DFT results

Li2MgRuO4 [P2/m], neutral Ru vacancy, 32-atom cell, from the pure elements; GGA-PBEsol; formation energy: 2.84 eV
PtPd5As [P4/mmm], Al substituting for As, 1 in 4; SevenNet-l3i5 (machine-learned potential); substitution energy: -0.83 eV
SrPdMnGe₂ [I4̄m2], neutral antisite manganese on the palladium sublattice (MnPd), 25-atom cell; mBEEF; density of states within about 0.4 eV of the Fermi level: 0.415 states/eV per atom; largest spin moment on one atom: 3.940 μB
CaLa₃In₁₂ [P4/mmm], neutral antisite indium on the lanthanum sublattice (InLa) (site 2 of 2), 32-atom cell; SOGGA11; density of states within about 0.4 eV of the Fermi level: 0.472 states/eV per atom
YCoGe2 [Cmcm], (100) surface, 10.2 Å film; optB86b-vdW (remark: doubtful: it includes the strain energy of another functional's geometry); surface energy: 1.59 J/m2
ordered InP₀.₂₅As₀.₂₅Sb₀.₅ [Amm2]; r²SCAN; lattice constant a: 4.441 Å; lattice constant b: 8.880 Å; lattice constant c: 12.59 Å
1T-TiTe2 [P-3m1], Co substituting for Ti, 1 in 9; r²SCAN+rVV10; density of states within about 0.4 eV of the Fermi level: 0.432 states/eV per atom
Zr₅NbC₆ [C2/m], neutral carbon vacancy (VC) (site 2 of 2), 36-atom cell, from the pure elements; r²SCAN; formation energy: 1.26 eV
Ge5Si [P31m], C substituting for Si, 1 in 6; r²SCAN+D3(BJ)+SOC (remark: doubtful: it includes the strain energy of another functional's geometry); substitution energy: 1.89 eV
Sc₂As [P6̄2m], neutral carbon interstitial (Cᵢ), 27-atom cell; GGA-PBEsol; density of states within about 0.4 eV of the Fermi level: 1.006 states/eV per atom
CuGeAsTe [R3m], neutral native arsenic interstitial (Asᵢ), 28-atom cell; GGA-PBEsol; density of states within about 0.4 eV of the Fermi level: 0.372 states/eV per atom
BaGa4O7 [Pmn21], Zn substituting for Ga (site 2 of 2), 1 in 16; GW (G0W0 from r²SCAN); computed widest gap near the Fermi level: 3.182 eV
DyAgTe₂ [P4̄2₁m]; r²SCAN; volume: 30.2 Å³/atom
In₃Ga₄As₇ [R3], neutral arsenic vacancy (VAs) (site 2 of 3), 28-atom cell, from the pure elements; SG4 (remark: doubtful: it includes the strain energy of another functional's geometry); formation energy: 3.28 eV
D022 NbAl₃, substitutional magnesium impurity at the aluminum site (MgAl) (site 1 of 2), 1 in 27; r²SCAN; lattice constant a: 3.845 Å; lattice constant c: 8.592 Å; mean distance from the doped site to its 12 nearest neighbours: 2.847 Å; change in volume per atom: 0.746 %
Ca₂Ti₃O₈ [C2/m]; HSE; lattice constant a: 11.14 Å; lattice constant b: 6.056 Å; lattice constant c: 5.040 Å; density: 3.667 g/cm³; mean distance to the nearest neighbour: 1.977 Å; β of the conventional cell: 110.5 °
MgZr₄Se₈ [C2/m], substitutional tellurium impurity at the selenium site (TeSe) (site 1 of 3), 1 in 16; MS0; density of states within about 0.4 eV of the Fermi level: 0.391 states/eV per atom
MgCd5Te6 [P2]; GGA-PBEsol; computed widest gap near the Fermi level: 0.918 eV; computed gap between filled and empty levels: 0.918 eV
GdPtP [P-6m2], (11-20) surface, 8.2 Å film; r²SCAN; net magnetic moment: 2.37 μB/atom
MgSc₂Co [P4/mmm]; GGA-PBEsol; bulk modulus: 65 GPa
BaP3 [C2/m]; r²SCAN; volume: 24.9 Å³/atom
Pb₄SnSe₂Te₃ [Fmm2], substitutional bismuth impurity at the lead site (BiPb) (site 3 of 4), 1 in 12; LDA (remark: doubtful); substitution energy: 0.99 eV
rutile VO₂; HSE; largest spin moment on one atom: 0.893 μB
BaGa₂Ge₂ (101̄1) [P3̄m1], 10.0 Å film; r²SCAN; density of states within about 0.2 eV of the Fermi level: 0.102 states/eV per atom